Calculated properties

According to r²SCAN, the neutral Se vacancy in Al2Yb4Sb2Se3 (No. 166) has a change in total cell magnetization due to one vacancy of 0.00 μ_B.
At the r²SCAN level, the neutral O vacancy in Cu3La2Sr2O10 (No. 139) shows a change in total cell magnetization due to one vacancy of 0.00 μ_B.
According to r²SCAN, the neutral O vacancy in C-type yttrium sesquioxide has a change in total cell magnetization due to one vacancy of 0.00 μ_B.
At the r²SCAN level, the neutral O vacancy in Ta2PdO7 (No. 15) shows a change in total cell magnetization due to one vacancy of 0.00 μ_B.
At the r2SCAN+rVV10 level, the neutral Sb vacancy in BaSb2Te4 (No. 12) shows a change in total cell magnetization due to one vacancy of 1 μ_B.
According to r²SCAN, a neutral Se vacancy in Ti4MoSe4 (I4/m) has a change in total cell magnetization due to one vacancy of 0.00 μ_B.
According to r²SCAN, the neutral N vacancy in Zr2MgCaN4 (No. 160) has a change in total cell magnetization due to one vacancy of 0.00 μ_B.
According to PBEsol, a neutral Cu vacancy in delafossite CuAlO2 (R-3m) has a change in total cell magnetization due to one vacancy of 0.00 μ_B.
At the r²SCAN level, a neutral O vacancy in Pb2Os2O7 (Fd-3m) shows a change in total cell magnetization due to one vacancy of 0.00 μ_B.
According to r²SCAN, the neutral Ga vacancy in GaPtSe (No. 14) has a change in total cell magnetization due to one vacancy of 1.55 μ_B.
At the r²SCAN level, the neutral O vacancy in Th2Zn6Lu2O6S7 (No. 115) shows a change in total cell magnetization due to one vacancy of 0.00 μ_B.
At the r2SCAN+rVV10 level, a neutral Cd vacancy in K2CdTe2 (Ibam) shows a change in total cell magnetization due to one vacancy of 0.00 μ_B.